Simulation summary

rhombohedral Li$_{2}$ScAlO$_{4}$ (R-3m, No. 166)
functional: mBJ
theoretical minimum direct band gap: 6.058 eV

orthorhombic Ag$_{2}$GeSSe$_{2}$ (Cmc2$_{1}$, No. 36), +2.4% biaxial strain in the (001) plane
functional: HSE06
theoretical minimum direct band gap: 1.483 eV
E(ε) − E(0): 6.472 meV/atom
mean biaxial stress (tension positive): 1.595 GPa

monoclinic K$_{2}$AlGaS$_{4}$ (C2, No. 5), on the lattice of Rb2AlGaS4
functional: TASK
theoretical minimum direct band gap: 4.879 eV

4H-GeC
functional: evGW@r2SCAN
theoretical minimum direct band gap: 4.516 eV

Pb2ZrSnO6 (Pmm2), +1% biaxial strain in the (001) plane
functional: HSE06
theoretical minimum direct band gap: 3.918 eV
reciprocal of the direction-averaged inverse hole effective mass: 0.977 m₀
E(ε) − E(0): 2.515 meV/atom
mean biaxial stress (tension positive): 2.801 GPa

monoclinic SrAuO$_{2}$ (C2/m, No. 12), -1.5% uniaxial strain along [010], other dimensions held
functional: GW (G0W0@LDA)
theoretical minimum direct band gap: 3.257 eV

HgMg4S5 (I-4), +4.5% uniaxial strain along [110]
functional: LAK
theoretical minimum direct band gap: 3.077 eV

trigonal NaCaScF$_{6}$ (P3, No. 143)
functional: DD-r2SCANH
theoretical minimum direct band gap: 11.90 eV

monoclinic YAgSe$_{2}$ (C2/m, No. 12), -1.5% biaxial strain in the (100) plane
functional: HSE06
theoretical minimum direct band gap: 2.521 eV

LaAsO4 (I41/amd), -3% biaxial strain in the (001) plane, other dimensions held
functional: HSEsol
theoretical minimum direct band gap: 6.289 eV

rhombohedral TeO$_{3}$ (R-3c, No. 167)
functional: HSE06
theoretical minimum direct band gap: 3.015 eV

Cs2AuBi (Cmcm), +1.5% biaxial strain in the (001) plane
functional: DD-RSH-CAM
theoretical minimum direct band gap: 1.400 eV

trigonal Be$_{4}$Zn$_{2}$Se$_{5}$Te (P3m1, No. 156), +0.5% biaxial strain in the (0001) plane
functional: LDA
theoretical minimum direct band gap: 1.724 eV

trigonal Ba$_{3}$SrTa$_{2}$O$_{9}$ (P-3m1, No. 164)
functional: PBEsol
theoretical minimum direct band gap: 3.533 eV

orthorhombic CH$_{4}$N$_{2}$S (Pmc2$_{1}$, No. 26)
functional: HSE06+D3
theoretical minimum direct band gap: 4.600 eV

Si2C3 (C2/m)
functional: PBEsol
theoretical minimum direct band gap: 1.286 eV

orthorhombic Sr$_{2}$Cu$_{2}$O$_{5}$ (Pbam, No. 55), -3% uniaxial strain along [001], other dimensions held
functional: HSE06
remark: doubtful
theoretical minimum direct band gap: 0.967 eV

La3CuSnSe7 (P63), +1% biaxial strain in the (0001) plane
functional: HSE06
theoretical minimum direct band gap: 2.389 eV

Sr2MgO2I2 (C2/m)
functional: r2SCAN-L
theoretical minimum direct band gap: 3.936 eV

triclinic C$_{18}$H$_{10}$Cl$_{2}$O$_{2}$Se$_{2}$ (P-1, No. 2)
functional: r2SCAN+rVV10
theoretical minimum direct band gap: 1.287 eV

paraelectric PbBi$_{2}$Ta$_{2}$O$_{9}$, on the lattice of BaBi2Ta2O9
functional: HSE06
theoretical minimum direct band gap: 3.905 eV
median optical excitation energy: 7.428 eV

Cl (Cmce)
functional: GW (G0W0@HSE06)
theoretical minimum direct band gap: 6.043 eV

monoclinic LaLi$_{2}$BiS$_{4}$ (P2/m, No. 10)
functional: HSE06
theoretical minimum direct band gap: 2.998 eV

BaCaAl4Se4Te4 (C222), +0.75% uniaxial strain along [010]
functional: r2SCAN
theoretical minimum direct band gap: 2.864 eV